| crystal | system | functional | min. S-Ru interatomic distance, d_min [Å] | min. S-Al interatomic distance, d_min [Å] | Bader charge on the sulfur solute [e] | expansion normal to the boundary relative to the clean boundary [Å] |
|---|---|---|---|---|---|---|
| S_Al at the Σ7 (321)[1̄11] STGB in CsCl-type RuAl | segregant areal density 1.0 nm^-2 | r2SCAN | 2.24 | 2.74 | -0.64 | -0.03 |